{"compound": "Co2Ni3Te", "space_group": "P63/m", "method": "r²SCAN", "B0 [GPa]": 119}
{"compound": "Sr2CaMg4Be2N6", "space_group": "Cm", "system": "(010) slab", "method": "r²SCAN", "E_surf [J/m2]": 1.4}
{"compound": "KIr2O3(OH)", "space_group": "R-3m", "method": "r²SCAN", "heat of formation [eV per atom]": -0.9}
{"compound": "garnet-type Ca3Sc2Ge3O12", "method": "r²SCAN", "ρ [g/cm3]": 4.21, "decomposition energy (negative if stable) [meV per atom]": -67, "cohesive energy Ec [eV per atom]": 5.94}
{"compound": "CsSr3Nb8O16", "space_group": "P-1", "method": "r²SCAN", "elongation of the Wulff shape": 1.06, "flatness of the Wulff polyhedron": 3.67, "fraction of the Wulff shape covered by the predominant {hkl} family [%]": 67, "area-weighted mean surface energy from the Wulff construction [J/m2]": 0.74, "ΔEf (5 nm particle) [eV per atom]": -2.697, "sphericity of the equilibrium crystal shape": 0.67}
{"compound": "Na2IrN", "space_group": "Cmcm", "method": "r2SCANh", "calculated band gap Eg [eV]": 0.4}
{"compound": "WCo3Ge4", "space_group": "R3", "method": "r²SCAN", "average volume per atom [Å^3/atom]": 13}
{"compound": "AgZn2AlTe4", "space_group": "P-42m", "method": "r2SCAN+rVV10", "hydrogenic donor ionization energy ED [meV]": 17.6, "aB* of a hydrogen-like donor [angstrom]": 40.2, "static permittivity εs in the screened Coulomb potential of a point charge": 10.2}
{"compound": "Fe7Au", "space_group": "P4/mmm", "method": "r²SCAN", "average volume per atom [Å^3/atom]": 13}
{"compound": "TiPtB", "space_group": "P-3m1", "method": "r²SCAN", "ρ [g/cm3]": 11.57, "decomposition energy (negative if stable) [meV per atom]": 183, "cohesive energy Ec [eV per atom]": 6.39, "D(EF) [per eV per atom]": 0.37}
{"compound": "TiRuO3", "space_group": "R-3", "method": "PBEsol", "G-modulus [GPa]": 78, "Young's modulus E [GPa]": 211}
{"compound": "K2Pt8Ge", "space_group": "Amm2", "method": "PBEsol", "ρ [g/cm3]": 13.87, "D(EF) [per eV per atom]": 0.84}
{"compound": "In3Al3SiS8", "space_group": "C2", "method": "r2SCAN+rVV10", "G-modulus [GPa]": 16, "Young's modulus E [GPa]": 41}
{"compound": "SnClF3", "space_group": "I41/a", "method": "r²SCAN", "ρ [g/cm3]": 3.04, "decomposition energy (negative if stable) [meV per atom]": 43, "cohesive energy Ec [eV per atom]": 3.67}
{"compound": "NbN", "space_group": "I41md", "measured": "NbN (hexagonal): density 8.4 g/cm³; NbN (phase not stated): cohesive energy 347 kcal/mol", "method": "r²SCAN", "ρ [g/cm3]": 8.17, "cohesive energy Ec [eV per atom]": 6.91}
{"compound": "ZrFeSb", "space_group": "F-43m", "system": "(110) slab", "method": "r²SCAN", "work function [eV]": 4.0}
{"compound": "rutile GeO2", "measured": "band gap 4.68 eV (rutile)", "method": "HSE06", "calculated minimum vertical gap between the valence and conduction bands [eV]": 3.82}
{"compound": "Li6Zr2O7", "space_group": "C2/c", "method": "r²SCAN", "calculated band gap Eg [eV]": 4.6}
{"compound": "CaCu3Al2", "space_group": "P6/mmm", "method": "r²SCAN", "ρ [g/cm3]": 4.92, "decomposition energy (negative if stable) [meV per atom]": 6, "cohesive energy Ec [eV per atom]": 3.80, "D(EF) [per eV per atom]": 0.45}
{"compound": "Li4MgCd2ZnTe4Br4", "space_group": "Pmc21", "method": "r²SCAN", "ρ [g/cm3]": 4.09, "decomposition energy (negative if stable) [meV per atom]": 34, "cohesive energy Ec [eV per atom]": 2.81}
{"compound": "In3Se2S", "space_group": "Pnnm", "method": "r2SCAN+rVV10", "calculated minimum vertical gap between the valence and conduction bands [eV]": 1.54}
{"compound": "Nd3AsSe3", "space_group": "I4132", "method": "HSE06", "remark": "4f levels left out", "calculated minimum vertical gap between the valence and conduction bands [eV]": 1.01, "calculated band gap in the presence of spin-orbit coupling [eV]": 0.87}
{"compound": "C49 HfSi2", "space_group": "Cmcm", "system": "(001) slab", "measured": "HfSi2 (Cmcm): work function 4.51 eV (298 K)", "method": "r²SCAN", "work function [eV]": 4.4}
{"compound": "ThTiO4", "space_group": "I41/amd", "method": "r²SCAN", "ρ [g/cm3]": 6.38, "decomposition energy (negative if stable) [meV per atom]": 33, "cohesive energy Ec [eV per atom]": 7.39}